r2SCAN run on missing O atom with 2 H atoms added, near the boundary of amorphous Hf0.5Zr0.5O2 on amorphous SiO2, 1.2 Å deep in a-Hf0.5Zr0.5O2, measured from interface 1 (remark: one site in one model; shallow levels aren't counted; the passivant doesn't stay bonded at the defect; a nearby site is lower; a lower state of another sort isn't counted; its depth differs with its charge) finished: stable charge state at the a-Hf0.5Zr0.5O2 VBM = 4 e, most stable charge state when EF lies at the CBM of a-Hf0.5Zr0.5O2 = 2 e